Computed values

With LDA, we obtain for CaPd2Ge2 (I4/mmm) (remark: doubtful: it includes the strain energy of another functional's geometry) a formation energy of -0.7 eV per atom.

Calculations on Ca2MgPbGe2 (P-4m2) with PBE yield a density of states within about 0.4 eV of the Fermi level of 0.406 states/eV per atom and an energy of mixing from CaMgGe and CaPbGe in the F-43m structure of 25.31 meV/atom.

Calculations on Bi on the Ge site (BiGe) in Ge2SiN4 (I-42d) (1 out of 8) with PBE yield a theoretical gap between filled and empty levels of 0.000 eV.

Calculations on Sr2LaTaAs4(100) surface (C2/m) (slab thickness = 7.1 Å) with PBE yield a density of states within about 0.2 eV of the Fermi level of 0.560 states/eV per atom.

Calculations on the (110) surface of CoTi (Pm-3m) (16.6 Å film) with RPBE (remark: doubtful) yield a density of states within about 0.2 eV of the Fermi level of 0.826 states/eV per atom.

With r2SCAN+D3(BJ)-ATM, we obtain for TaW7N8 (Pm) a density of states within about 0.4 eV of the Fermi level of 0.460 states/eV per atom.

Calculations on L12 AuTi3(111) surface (slab thickness = 9.3 Å) with PBE yield a density of states within about 0.2 eV of the Fermi level of 1.696 states/eV per atom.

With LDA, we obtain for wurtzite H4NF a lattice constant a of 4.341 Å and a lattice constant c of 7.038 Å. In experiments on it, a = 4.439, c = 7.163 Å (wurtzite, X-ray diffraction).

Calculations on Ga3SeS2 (C2/m) with PBE+D3(BJ) yield a lattice constant a of 19.06 Å, a lattice constant b of 3.676 Å, a lattice constant c of 8.071 Å, a density of 4.282 g/cm³, a mean distance to the nearest neighbour of 2.380 Å and a β of the conventional cell of 105.0 °.

Calculations on Zr3Si3N8 (R-3m) with revPBE yield a mean electron effective mass of 0.52 electron masses.

With WC, we obtain for PtCu3(111) surface (Pm-3m) (slab thickness = 4.3 Å) (remark: doubtful) a density of states within about 0.2 eV of the Fermi level of 0.460 states/eV per atom.

With PBEsol, we obtain for MnCoB2 (Pmn21) a volume of 8 Å³ per atom.